DFT results

Formula & Space group & Case & Method & Remark & Result \\
\hline
RbLiPdF₆ & P312 & - & PBEsol & - & lowest optical phonon frequency at Γ (imaginary shown as negative) 62.40 cm^-1 \\
α-TiAu & - & Zr_Au center, 12.5% Zr substitution & PBEsol & - & N(E) within ~0.4 eV of EF 0.820 states/eV per atom \\
GeSiC & P3̄m1 & neutral V_C center, 24-atom supercell, referenced to the pure elements & r2SCAN & - & formation enthalpy 1.24 eV \\
akimotoite (MgSiO3) & R-3 & Pt substituting for Mg, 1 in 8 & r2SCAN & - & M_tot per cell 2 μB; maximum site-projected spin moment 1.274 μB \\
ZrIr2Zn & Fm-3m & Ru substituting for Ir, 1 in 16 & mBEEF & - & N(E) within ~0.4 eV of EF 0.186 states/eV per atom \\
MnFeS₂ & P4̄m2 & freestanding sheet, 1L & rVV10 & doubtful & avg. NN distance rNN 2.279 Å; geometric thickness (center to center of the outermost atoms) 2.608 Å; a-axis lattice constant 3.739 Å \\
NbAu₄ & I4/mmm & (101) surface, film thickness 8.6 Å & r2SCAN & - & avg. NN distance rNN 2.791 Å; geometric slab thickness excluding atomic radii 8.257 Å; minimum distance between any two atoms 2.755 Å \\
Sc₃BC₃ & P4/mmm & (110) surface, film thickness 4.7 Å & PBEsol & - & workfunction 3.67 eV \\
SrNi2In2 & - & (001) film, about 10 Å thick (on the ordered crystal's own axes) & HSE06 & - & N(E) within ~0.2 eV of EF 0.563 states/eV per atom \\
InAl₂BAs₄ & R3m & neutral V_B center, 32 atoms/cell & r2SCAN & - & mean outward relaxation of the nearest neighbours around the defect -1.548 Å; maximum atomic displacement in the host lattice 1.548 Å \\
Hf2TiGe2 & P4/mbm & (100) surface, 10.3 Å film & PBEsol & - & surface energy 2.45 J/m^2 \\
TaCo₈ & I4/mmm & - & PET-OMat-S (machine-learned potential) & - & bulk modulus B0 188 GPa \\
HCrO2 & Pc & Ni substituting for Cr, 1 in 12 & r2SCAN & - & M_tot per cell 0.011 μB; maximum site-projected spin moment 2.537 μB \\
LaAuS₂ & Pbcm & Cl_S center (5-fold site), substituted fraction x = 1/16 & r2SCAN & - & a-axis lattice constant 6.273 Å; b lattice parameter 7.409 Å; length of lattice vector c 7.939 Å; d_avg (doped site to nearest atom) 3.010 Å; per-atom volume change ΔV/V0 0.035 % \\
AuSn₂ & C2/c & (001) surface, film thickness 8.6 Å & vdW-DF2 & doubtful: it includes the strain energy of another functional's geometry & surface energy 0.12 J/m^2 \\
La2BiS & R-3m & - & PBEsol & - & elastic tensor component C13 54.73 GPa; elastic tensor component C33 92.16 GPa; elastic tensor component C44 56.24 GPa; Poisson's ratio (Hill) 0.278; vL (polycrystal) 3.959 km s⁻¹; aggregate shear-wave velocity VS 2.196 km s⁻¹ \\